First-principles data

Q: What does PBEsol on r²SCAN geometries give for vacancy-mediated Fe diffusion in Mo₂C (dimolybdenum carbide) (Pbcn) (replacing molybdenum, paired with a molybdenum vacancy, with a < c < b) (remark: not checked against measurements; activation energies built on it missed their lab check)?
A: The migration barrier (along [100]) is 2.66 eV, the upper bound on the migration barrier (in all three dimensions) is 2.92 eV and the top of the highest hop in which the guest moves (above the lowest guest-vacancy pair) is 2.11 eV.

Task: estimate the DFT (r2SCAN) result for interstitial W in amorphous Ta₃N₅ (q = +6, mean over supercells) (remark: a learned potential made the glass; a saddle is unconfirmed).
Answer: Bader charge of W (at the transition state of migration) 2.44 e, net spin moment (at the transition state of migration) 0.0 μB, distance from W to its nearest atom (at the transition state of migration) 1.83 Å and strain energy of the glass (at the transition state of migration) 11.08 eV

Q: What does LAK on r²SCAN geometries give for hexagonal ZnO (P63mc) in which As substitutes for 1.39% of the Zn (dopant concentration 5.9×10²⁰ cm⁻³) (periodic array of neutral dopants, undoped r2SCAN lattice, site symmetry m, no SOC) (remark: not checked against measurements; another form is close in energy, and other methods may prefer it)?
A: The Fermi level above the conduction band edge (undoped host with as many electrons in jellium) is 0.836 eV.

Q: What does ωB97M-V//ωB97X-D3(BJ) give for the gas-phase conversion of CuI to Cu(SiHCl₂) via silylation by SiH₂Cl₂ with release of HI (remark: not checked against measurements; the saddle lies below the separated products)?
A: The activation enthalpy at 298 K (from separated reactants, singlet path) is 90.9 kJ/mol.

Task: estimate the DFT (r2SCAN) result for one boron atom captured by a single vacancy in Ta (tantalum) (P4₂/mnm) (B–vacancy complex on the most favourable inequivalent Ta site, 10-fold Ta coordination, with vacancy formation, solid α-rhombohedral B reference) (remark: not checked against measurements).
Answer: solution energy (without zero-point energy) 0.98 eV

Task: estimate the DFT (r2SCAN) result for a nearest-neighbor Liᵢ–Al_Ge pair in germanium-I (at the measured lattice, charge 0, C3v symmetry, atom: the defect's Al, with 4 Ge and 1 Li as neighbours).
Answer: on-site force constant (stiffest axis, with all other atoms held) 15.3 eV/Å², on-site force constant (middle axis, with all other atoms held) 8.93 eV/Å² and on-site force constant (softest axis, with all other atoms held) 8.91 eV/Å²

Q: What does optB86b-vdW on r²SCAN geometries give for Au migration by the interstitial mechanism in NbB2 (P6/mmm) (remark: not checked against measurements; a lower path may be missing)?
A: The migration barrier (within the (001) plane) is 3.92 eV, the upper bound on the migration barrier (in all three dimensions) is 4.50 eV, the solution energy at the highest saddle (against bulk Au) is 12.74 eV and the migration barrier as a true interstitial, never resting on a host atom's site is 0.08 eV.

Task: estimate the r²SCAN ΔSCF result for amorphous InGaZnO_x (In/Ga/Zn molar ratio 1/3/2) (free of defects) (remark: such values missed their lab check; a learned potential made the glass).
Answer: change in the mean binding-energy difference O 1s less Ga 2p (relative to crystalline β-Ga2O3, mean over 8 quenched samples) -0.17 eV, change in the mean binding-energy difference O 1s less Ga 2p (relative to crystalline β-Ga2O3, lowest of 8 quenched samples) -0.27 eV, change in the mean binding-energy difference O 1s less Ga 2p (relative to crystalline β-Ga2O3, highest of 8 quenched samples) -0.09 eV, scatter (1σ) of the change in the mean binding-energy difference O 1s less Ga 2p (over 8 quenched samples) 0.07 eV, change in the mean binding-energy difference O 1s less In 3d (relative to crystalline In2O3, mean over 8 quenched samples) 0.26 eV and change in the mean binding-energy difference O 1s less In 3d (relative to crystalline In2O3, lowest of 8 quenched samples) 0.05 eV

Q: What does r²SCAN+rVV10 give for a surface O atom (bonded to 2 H and Zn; donating an H bond to O; 0.6 Å above the adsorbate-free surface's top heavy atom) beside intact adsorbed CO2 on hydroxylated wurtzite ZnO(0001) with a bridging OH density of 5.6 × 10¹⁴ cm⁻² (coverage = 0.92/nm2) (remark: the slab has an unscreened polarization field; a bond of the surface opens)?
A: The shortest bond length O-H is 0.96 Å, the longest bond length O-H is 1.03 Å, the bond length O-Zn is 2.06 Å and the hydrogen-bond length from H to its acceptor (donated to O) is 1.56 Å.

Task: estimate the DFT (r2SCAN) result for Si_N in VN (vanadium nitride) (P-6m2) (remark: not checked against measurements).
Answer: solution energy (against bulk Si and N2) 7.02 eV

Q: What does RPBE//rev-vdW-DF2 give for the elementary step SiH₂I₂* → SiH₂I* + I* on the I-precovered (5.2 per nm²) Si-terminated NbSi₂(10-12) surface (supercell area of 1.53 nm²) (remark: the surface itself rearranges; an adsorbed state may be short-lived; a lower path, on which other bonds change too, may exist)?
A: The reverse activation barrier from the separately adsorbed products is 2.12 eV.

Task: estimate the r²SCAN on r²SCAN+rVV10 geometries result for a surface W atom (bonded to 10 W, and to Sn of the adsorbate; level with the adsorbate-free surface's top heavy atom) beside intact adsorbed Sn(NMe2)4 on pristine W(110) (coverage = 0.88/nm2) (remark: at best metastable, as a reacted form is lower).
Answer: Bader charge of W (ground state) -0.04 e and Bader charge of W (with the core hole, counting its charge) -0.63 e

Q: What does ωB97X-D3(BJ) give for the transition state of the gas-phase abstraction Ga(C2H5)3 + O → Ga(CH3CH)(C2H5)2 + OH (triplet path)?
A: The net spin population on the first reactant's atoms is 1.38.

Q: What does r²SCAN+rVV10 give for a loss peak (mostly the O-H stretch of OH bonded to Si) in the infrared difference spectrum (after less before, reacting groups only, field normal to the surface, 20 cm-1 line width) of the step O-SiMe3* + AlMe2(OiPr) → O-AlMe(OiPr)* + SiMe4 (earlier: SiMe3(NMe2) binds at O-H and loses NMe2 as HNMe2) on low-cristobalite SiO₂(101) (single-silanol coverage: 4.9 nm⁻²) (1.6 nm² surface cell) (remark: not checked against measurements; the product may have lower forms)?
A: The infrared intensity lost (per cell, as that of one line of the same height) is 29 km/mol.

Q: What does rev-vdW-DF2//r²SCAN+rVV10 give for the etch step *AlF + *O + HF(g) + H2O(g) → *AlF-F + *O-H + H2O(g), where F is shared with Al (HF splitting its H-F bond over AlF and O, with H2O as the proton's relay) on alpha-Al₂O₃(1-102) bearing 8.2 terminal F/nm² and 8.2 bridging F/nm² after fluorination (at a site with one Al that starts bonded to O at 1.83, O at 1.85, O at 1.88, O at 1.94, O at 2.00 and F at 1.93 Å, 1.22 nm² cell) (remark: not checked against measurements; a barrierless path may exist; a better way to the gas may need less; a higher saddle may lie on the way; no saddle was found; other bonds change too; the surface is metastable, as it has a lower form)?
A: The activation barrier (from the start of the path) is 3.40 eV.

Q: What does harmonic transition-state theory on optB88-vdW//rev-vdW-DF2 give for the reaction Zn(C₂H₅)(acac)* → Zn(acac)* + C₂H₅* on Co(0001) (acac: acetylacetonate) (remark: the same calculation in rev-vdW-DF2 missed its lab check on barriers)?
A: The log10 of the backward rate constant in s⁻¹ (300 °C, per site at unit coverages) is 7.9 and the log10 of the reaction probability per collision from the gas (300 °C) is 0.0.

Task: estimate the HISS result for Cu_Ti in tetragonal strontium titanate (spin-polarized, total moment 0 μB at charge state +1 and 1 μB at charge state 0) (remark: a lower electronic state was found; depends on the cell's size; may include a distortion of the host itself; such values missed their lab check).
Answer: relaxation energy (charge +1, from the geometry of charge 0) 1.32 eV, Huang Rhys factor (charge +1, from the geometry of charge 0) 34, effective phonon energy (charge +1, along the +1/0 configuration coordinate) 33 meV, relaxation energy (charge 0, from the geometry of charge +1) 1.57 eV, Huang Rhys factor (charge 0, from the geometry of charge +1) 34 and effective phonon energy (charge 0, along the +1/0 configuration coordinate) 41 meV

Task: estimate the r²SCAN+rVV10 result for an unsupported 6-cation-layer Hf₀.₅Zr₀.₅O₂ (100) slab cleaved from the centrosymmetric orthorhombic Pbcn phase (Miller indices referred to a 4.9 × 5.7 × 5.2 Å cell, alternating Hf and Zr planes, 1 O each replaced by 2 F per surface per 30 Å² cell) (remark: not checked against measurements; the k-mesh can miss a band edge).
Answer: ionisation energy (mean of both faces) 8.62 eV, electron affinity (mean of both faces) 3.55 eV and theoretical band gap (counting any surface states) 5.07 eV

Q: What does DFT (r2SCAN) give for interstitial H in amorphous In2O3 (in cells of 150 atoms) (150-atom model no. 1) (remark: a learned potential made the glass; the activation energy is too high, to judge by measurements on In-Ga-Zn oxides)?
A: The long-range migration barrier from the deepest site (charge +1) is 1.28 eV.

Task: estimate the r²SCAN with a full core hole result for an O atom (neighbours Ga at 1.86 Å (which has 5 O), Zn at 1.95 Å (4 O), Zn at 1.97 Å (4 O), Zn at 2.05 Å (4 O)) in amorphous Ga-Zn oxide (Ga:Zn = 1:2) (defect-free, quenched sample 6, 1 eV broadening, energy scale calibrated to ZnO's measured peak) (remark: such values missed their lab check; a learned potential made the glass).
Answer: onset of the O K-edge absorption (where the cross-section reaches 0.25 Mb) 533.01 eV, centroid of the O K-edge absorption (over 528 to 548 eV) 538.72 eV, peak energy of the O K-edge absorption (1st of 2 peaks) 537.1 eV and peak energy of the O K-edge absorption (2nd of 2 peaks) 540.7 eV

Task: estimate the HISS result for interstitial H near the Si(001)/SiO₂ interface (0.4 Å inside a-SiO₂ from interface 1, coordinated by 1 O (q = +1) or 1 Si (q = -1)) (remark: one site in one model; its rebonding leaves an atom further out short of a bond; the same calculation in HSE06 missed its lab check).
Answer: effective correlation energy U (charge 0) -0.09 eV

Task: estimate the r²SCAN on HSE06 geometries result for a nearest-neighbor O_C–Ge_Si pair in 4H-silicon carbide (P6₃mc) (4H polytype, charge +1, spin 1/2, on the hexagonal site of C and the quasi-cubic site of Si, about Cs symmetry, nucleus: O with 3 Si at 1.83 to 1.85 Å, part of the defect, 2.56 Å from the atom with the most spin) (remark: in a test radical the isotropic part was over 25% off the all-electron value).
Answer: isotropic ¹⁷O hyperfine coupling a -189 MHz and axial ¹⁷O hyperfine coupling b (A∥ = a + 2b) -12.4 MHz

Task: estimate the DFT (r2SCAN) result for an O atom (bonded to 2 Ga and 2 Zn at 1.87 to 2.17 Å) in amorphous oxide of Ga and Zn in the atomic ratio 2:1 (defect-free, melt-quenched sample 5) (remark: such values missed their lab check; a learned potential made the glass).
Answer: quadrupole coupling C_Q of ¹⁷O -4.45 MHz and field-gradient asymmetry η 0.17

Task: estimate the HSE06 on r²SCAN geometries result for an O atom (bonded to 3 In and 1 Zn; 3.03 Å from the defect) at interstitial H (charge -1; as a hydroxyl; nearest metals Zn at 2.6 Å, Zn at 2.7 Å, In at 2.7 Å, Ga at 3.0 Å and Zn at 3.2 Å) in amorphous InGaZnO_x (In/Ga/Zn molar ratio 2/1/2) (remark: such values missed their lab check; a learned potential made the glass; it may ionize in a larger cell; metals trap two of the electrons, and in HSE06 such forms are almost never as stable as charge +1; includes a lasting rearrangement of the glass).
Answer: quadrupole coupling C_Q of ¹⁷O 4.64 MHz

Q: What does PBE0-D3(BJ)/SMD//B3LYP-D4 give for the aqueous cleavage of the Si-H bond of Si(SiH3)2(OH)-H (a cluster model of silicon) by OH⁻ (3 further explicit waters, etchant at 1 mol/L, associative path) (remark: this method missed its lab check; rough, as its top isn't a saddle)?
A: The log10 of the Eyring rate per bond in s⁻¹ (25 °C, 1 mol/L of etchant) is 3.3.

Q: What does G₀W₀@r²SCAN + r²SCAN relaxation energies give for Bi_Si in Si₂CN₄ (silicon carbodiimide nitride) (Aea2) (remark: spin-orbit coupling matters here, and is left out; a charge may not be stable; an unsure finite-size correction; the carriers may be the host's own; the host's gap may be too narrow; not converged with the cell's size; not checked against measurements)?
A: The transition level above valence band (-2/-3) is 6.37 eV.

Q: What does RPBE-D3//r²SCAN+rVV10 give for XeF₂ precursor or reactant on an unpassivated monoclinic HfO₂(001) surface (coverage 0.95 per nm², reacted: split into Xe (on Hf) and 2 × F (on Hf), 2 Xe-F bonds opened) (remark: not checked against measurements; the surface is metastable, as it has a lower form; other products may be lower)?
A: The reactive adsorption energy from the gas (negative if exothermic) is -3.45 eV.

Q: What does r²SCAN+rVV10 give for the band of the symmetric C-H stretch of CH3 bonded to Ga (2 modes per cell) at the reacting site after the step GaMe3 → GaMe2* + Me* on bare Ir(111) (1.0 nm² cell) (remark: the product may have lower forms)?
A: The mean length of the stretching bonds is 1.093 Å and the Cartesian force constant between the bond's two atoms (along the bond) is 30.5 eV/Å².

Q: What does RPBE on r²SCAN geometries give for Os migration by the vacancy mechanism in V2N (P-31m) (on V's site, paired with a vacancy of V) (remark: not checked against measurements; activation energies built on it missed their lab check)?
A: The migration barrier (within the (001) plane) is 2.81 eV, the upper bound on the migration barrier (in all three dimensions) is 3.98 eV and the top of the highest hop in which the guest moves (above the lowest guest-vacancy pair) is 2.81 eV.

Q: What does r²SCAN+rVV10 give for one Pb atom on free-standing monolayer 1H-MoS2 with O in place of both S atoms of one column (remark: not checked against measurements; assumes that the spin changes freely)?
A: The barrier to pass through the sheet from where it lands is 6.91 eV.

Task: estimate the DD-RSH-CAM result for Feᵢ in B-niobium pentoxide (remark: a lower state may be missing; less sure for a partly filled d or f shell; an unsure finite-size correction; the carriers may be the host's own; a charge may not be stable; this method missed its lab check).
Answer: transition level above valence band (+6/+3) 1.10 eV and transition level below conduction band (+6/+3) 3.72 eV

Q: What does r²SCAN+rVV10//rev-vdW-DF2 give for HCHO* → HCO* + H* on the Al-terminated NiAl(100) surface (remark: the same calculation in rev-vdW-DF2 missed its lab check)?
A: The activation barrier from the adsorbed reactant is 0.82 eV and the energy of the transition state relative to the gas-phase reactant is -2.15 eV.